Simulation summary

[r²SCAN+rVV10//rev-vdW-DF2] CH₃CH* → CH₃C* + H* on the Mo/N-terminated β-Mo₂N(001) surface (remark: the same calculation in rev-vdW-DF2 missed its lab check): E_TS − E_IS, with the adsorbed reactant as initial state = 0.03 eV
[RPBE//rev-vdW-DF2] the reaction CH3N(C)CH* → CH3NC* + CH* on Co(0001): E_TS − E_IS, with the adsorbed reactant as initial state = 0.42 eV
[RPBE//rev-vdW-DF2] Ta(NH₂)Cl* → Ta(NH)Cl* + H* on the N-terminated ε-TaN(101̄1) surface: E_TS − E_IS, with the adsorbed reactant as initial state = 0.97 eV
[rev-vdW-DF2] the reaction SiClI2* → SiClI* + I* on Si-terminated tetragonal WSi2(112) (remark: this method missed its lab check; the top lies below the separated reactants or products): E_TS − E_IS, with the adsorbed reactant as initial state = -0.01 eV
[RPBE//rev-vdW-DF2] SiCl₃CH₂CHCH₂* → CH₂CHCH₂* + SiCl₃* on Ni-terminated δ-Ni₂Si(100) (b < a < c): E_TS − E_IS, with the adsorbed reactant as initial state = 1.58 eV, apparent activation energy relative to the gas-phase reactant = 1.18 eV
[optB88-vdW//rev-vdW-DF2] the reaction MoCp2* → Mo(Cp)* + (Cp)* on Mo(321) (remark: the same calculation in rev-vdW-DF2 missed its lab check; the barrier may be too low, as DFT didn't follow the whole path): E_TS − E_IS, with the adsorbed reactant as initial state = 0.29 eV
[RPBE//rev-vdW-DF2] cyclo[CCHCHCHCH](ads) → CHCHCHCHC(ads) on Ru(0001): E_TS − E_IS, with the adsorbed reactant as initial state = 0.61 eV
[RPBE//rev-vdW-DF2] reaction Mo((CH3)3CN)2(N(CH3)2)2* → Mo(CH3C(CH2)(CH3)N)((CH3)3CN)(N(CH3)2)2* + H* on Si-terminated hexagonal MoSi2(10-11) (remark: a lower path, on which other bonds change too, may exist; the reactant is unbound in this method, so this means little): E_TS − E_IS, with the adsorbed reactant as initial state = 2.15 eV